First-principles data

Formula & Symmetry & Method & Result \\
\hline
C10H10N2O4 & P21/c, #14 & r2SCAN+rVV10 & b-axis electron effective mass 1.2 m_0; electron effective mass me* along the c direction 4.8 m_0 \\
Na2NpN3 & C2/m & r2SCAN & electron effective mass me* at 7° from a 6.3 m_0; electron m* at 7° relative to the a–b plane normal 26 m_0; b-axis electron effective mass 29 m_0 \\
Al2O3 & Pna21 & r2SCAN & electron effective mass along the a axis 0.39 m_0; b-axis electron effective mass 0.40 m_0; electron effective mass me* along the c direction 0.41 m_0 \\
SrCaMn2O6 & Cmmm & r2SCAN+U & b-axis electron effective mass 0.34 m_0; electron effective mass along the a axis 0.44 m_0; electron effective mass me* along the c direction 0.69 m_0 \\
FrKSnO3 & C2/c & r2SCAN & effective electron mass at 2° to the c direction 0.33 m_0; b-axis electron effective mass 0.38 m_0; conduction-band effective mass 2° off the bc-plane normal 0.45 m_0 \\
silver magnesium fluoride (Ag2MgF4) & Cmmm, #65 & r2SCAN & electron effective mass along the a axis 0.52 m_0; b-axis electron effective mass 0.53 m_0; electron effective mass me* along the c direction 0.58 m_0 \\
SrNb2O3(PO4)2 & R-3m, #166 & r2SCAN & me* in the ab plane 0.70 m_0; electron effective mass me* along the c direction 8.4 m_0 \\
tetragonal YNbO4 & I41/a & r2SCAN & me* in the ab plane 2.1 m_0; electron effective mass me* along the c direction 28 m_0 \\
magnesium manganese fluoride (MgMn2F6) & R-3, #148 & r2SCAN+U & me* in the ab plane 0.59 m_0; electron effective mass me* along the c direction 0.60 m_0 \\
orthorhombic YbF3 & - & r2SCAN & electron effective mass along the a axis 38 m_0 \\
C5H5CdIN6O & P21/c, #14 & r2SCAN+rVV10 & b-axis electron effective mass 3.5 m_0; electron m* at 10° relative to the a–b plane normal 18 m_0 \\
Cs2KMn2Br7 & I4/mmm & r2SCAN+U+rVV10 & me* in the ab plane 0.33 m_0; electron effective mass me* along the c direction 1.1 m_0 \\
RbCuBr2F & P21/m, #11 & r2SCAN+rVV10 & b-axis electron effective mass 2.3 m_0; effective mass mn* for electrons 4° away from [10−1] 33 m_0; effective mass mn* for electrons 11° away from [101] 45 m_0 \\
Ba3La2Ti2Nb2O15 & P-3m1 & r2SCAN & me* in the ab plane 1.3 m_0 \\
cattiite (Mg3(PO4)2·22H2O) & - & r2SCAN+rVV10 & effective electron mass at 3° to the c direction 0.53 m_0; me* perpendicular to that axis 0.51 m_0 \\
PdSiTe3 & C2/m, #12 & r2SCAN+rVV10 & electron m* at 9° relative to the a–b plane normal 0.25 m_0; b-axis electron effective mass 0.27 m_0; electron effective mass me* at 9° from a 1.1 m_0 \\
terbium dysprosium silver oxide (TbDyAg2O4) & P-3m1, #164 & r2SCAN & me* in the ab plane 0.87 m_0; electron effective mass me* along the c direction 0.37 m_0 \\
RbLa2Ti2TaO10 & P4mm, #99 & r2SCAN & me* in the ab plane 0.48 m_0 \\
C28H16Br4N4 & P-1 & r2SCAN+rVV10 & effective mass mn* for electrons 28° away from [10−1] 2.0 m_0; effective mass mn* for electrons 7° away from [101] 2.9 m_0; electron effective mass at 9° from the normal to the ac plane 11 m_0 \\
Cs2Eu(CO3)2 & R-3m, #166 & r2SCAN & me* in the ab plane 0.71 m_0; electron effective mass me* along the c direction 2.4 m_0 \\
Tl2USnTe4 & P2/m & r2SCAN+rVV10 & b-axis electron effective mass 2.8 m_0; effective mass mn* for electrons 2° away from [10−1] 6.9 m_0 \\
C16H10N4O8Zn2 & P21/c, #14 & r2SCAN+rVV10 & effective electron mass at 2° to the c direction 4.4 m_0; b-axis electron effective mass 44 m_0 \\
CsH2F & Pmmn, #59 & r2SCAN+rVV10 & electron effective mass along the a axis 0.61 m_0; b-axis electron effective mass 0.88 m_0; electron effective mass me* along the c direction 1.1 m_0 \\
francium silver fluoride (FrAgF6) & R-3m, #166 & r2SCAN & me* in the ab plane 2.7 m_0; electron effective mass me* along the c direction 10 m_0 \\
zirconium molybdenum oxide (ZrMoO5) & C2/c, #15 & r2SCAN & conduction-band effective mass 4° off the bc-plane normal 0.69 m_0; b-axis electron effective mass 1.7 m_0; effective electron mass at 4° to the c direction 2.7 m_0 \\
PuTa4O12 & I4/mmm & r2SCAN & me* in the ab plane 30 m_0; electron effective mass me* along the c direction 32 m_0 \\
cobalt tantalum tungsten oxide (CoTaWO6) & P42nm, #102 & r2SCAN+U & me* in the ab plane 3.4 m_0; electron effective mass me* along the c direction 4.6 m_0 \\
CaSn(SO4)3 & R3c, #161 & r2SCAN & me* in the ab plane 0.51 m_0; electron effective mass me* along the c direction 0.40 m_0 \\
C17H11ClO2 & P21, #4 & r2SCAN+rVV10 & b-axis electron effective mass 2.4 m_0; electron effective mass along the a axis 9.3 m_0 \\
barium telluride (BaTe2) & Pnma, #62 & r2SCAN+rVV10 & b-axis electron effective mass 0.28 m_0; electron effective mass along the a axis 0.65 m_0; electron effective mass me* along the c direction 4.0 m_0 \\
α-BeSO4 & - & r2SCAN & me* in the ab plane 0.60 m_0; electron effective mass me* along the c direction 0.61 m_0 \\
Cs2NpCl4F2 & C2/m & r2SCAN+rVV10 & electron effective mass me* along the c direction 12 m_0; b-axis electron effective mass 14 m_0 \\